DFT results

Task: estimate the r²SCAN result for ScBa2AsS3O3 in Fmm2 (remark: doubtful: the cell and its end members may not have kept one structure).
Answer: formation energy referenced to the Fm-3m phases of Ba2ScAsO6 and Ba2ScAsS6 149.6 meV per atom